orthorhombic MnFePtCo [Imm2], -1.2% uniaxial strain along [100] / BEEF-vdW / net spin moment 0.00 μB per atom
cubic Ni [Fm-3m], +1.5% uniaxial strain along [111] / r²SCAN / net spin moment 0.72 μB per atom; vs measured: unstrained Ni (Fm-3m): saturation moment per atom = 0.616 μB (near 0 K)
cubic Co3Si [Fm-3m], on the lattice of Ru3Si / PBEsol / net spin moment 1.12 μB per atom
tetragonal CoPd2Zn [P4mm] / AM05+SOC / net spin moment 0.45 μB per atom
tetragonal UNi2B2C [I4/mmm], +1.5% uniaxial strain along [110] / PBEsol+SOC / net spin moment 0.00 μB per atom
tetragonal Sc3Mn2Pd [P4/mmm] / r²SCAN / net spin moment 0.81 μB per atom
tetragonal MnIr2Al3 [P4/mmm], -1.2% biaxial strain in the (110) plane / rMS-RPBEl / net spin moment 0.27 μB per atom
orthorhombic Sc6CoNi [Pmmm], +1.2% uniaxial strain along [010] / PBEsol / net spin moment 0.07 μB per atom
Sc2CoAl [P4/mmm] / PBEsol+SOC / net spin moment 0.13 μB per atom
monoclinic Ta2CrFeRu2 [C2/m], +4.5% uniaxial strain along [100] / r2SCAN+SOC (remark: doubtful) / net spin moment 0.49 μB per atom
tetragonal Fe2PtAl3 [P4/mmm], -2% uniaxial strain along [100] / PBEsol / net spin moment 0.08 μB per atom
tetragonal WIr2Co [I4/mmm], spins 90° spiral / LDA / net spin moment 0.00 μB per atom
rhombohedral Mg2ScNi9 [R-3m], -1% biaxial strain in the (0001) plane / GAM / net spin moment 0.21 μB per atom
tetragonal HfZrTi2V2Ru2 [P-4m2] / MS-PBEl / net spin moment 0.00 μB per atom
trigonal BaFeGeO6 [P312], on the lattice of BaRuGeO6 / TASK / net spin moment 0.22 μB per atom
monoclinic CuHgF5 [C2/m] / optB86b-vdW / net spin moment 0.15 μB per atom
orthorhombic ReFe2Si3 [Cmmm] / PBEsol / net spin moment 0.55 μB per atom
tetragonal U2Pt2In [P4/mbm] / PBEsol (remark: not the ground state) / net spin moment 0.67 μB per atom
CrSCl [P3m1], at 4 GPa / rev-vdW-DF2 / net spin moment 1.00 μB per atom
monoclinic Cr3Ir7 [C2/m] / PBEsol / net spin moment 0.33 μB per atom
tetragonal RuFeCoGa [P4/nmm] / PBEsol+SOC / net spin moment 1.03 μB per atom
tetragonal MnFe5Ga4 [P4/mmm], +1.12% shear strain between [100] and [001] / HSE06 (remark: doubtful: it relaxed to a cell whose proportions differ from the given one's by over 8%) / net spin moment 1.81 μB per atom
tetragonal CrCo4Ga3 [P4/mmm], at 4 GPa / HSE06 / net spin moment 0.69 μB per atom; vs measured: CoCr0.25Ga0.75 (alloy) at ambient pressure: saturation moment per atom = 0.35 μB (0 K, quenched, bulk magnetic measurements)
monoclinic K2NiPbO4 [P2/m], spins alternating (100) planes / HISS / net spin moment 0.00 μB per atom
hexagonal U2NiZnSn2 [P-6m2], +3% biaxial strain in the (0001) plane / vdW-DF-cx / net spin moment 0.87 μB per atom
rhombohedral TlFeH6 [R-3] / HSE06 (remark: not the ground state) / net spin moment 0.32 μB per atom
orthorhombic FePd3Pt5 [Imm2], spins alternating (001) planes / r²SCAN / net spin moment 0.00 μB per atom
tetragonal CaLaFe4Ge4 [P4/mmm] / optB86b-vdW+SOC / net spin moment 0.18 μB per atom
rhombohedral Co4NiVS8 [R3m], +3% biaxial strain in the (0001) plane, other dimensions held / PBEsol / net spin moment 0.13 μB per atom
cubic Sr3NiO4 [Pm-3m] / HSE06 (remark: not the ground state) / net spin moment 0.25 μB per atom
rhombohedral PrAgO3 [R-3c] / SOGGA (remark: doubtful: the run may have ended in a false, metastable or unconverged electronic or spin state) / net spin moment 0.00 μB per atom
tetragonal Cs2MnF4 [I4/mmm] / PBEsol / net spin moment 0.71 μB per atom